crystal  symmetry  case  functional  remark  electron band mass [m_e]
In4SiO8  C2/m  at 12 GPa  DFT-r2SCAN  -  0.24
YGeTaO$_{6}$  #149  -  DFT (LDA)  -  0.61
BaSrScBiO6  R3  -  DFT-HSE06  -  0.58
KIrSe$_{2}$  #166  -  SCAN  -  0.33
Sc$_{3}$Al$_{2}$Ga$_{2}$N$_{7}$  #160  -  DFT-PBEsol  -  0.45
BaAgPS4  I-4  -  BLYP  doubtful  3.54
Mg$_{2}$RuH$_{6}$  #225  -  WC  -  0.71
C$_{6}$H$_{14}$Cl$_{4}$CoP$_{2}$  #14  -  r2SCAN+D3(BJ)  doubtful  7.56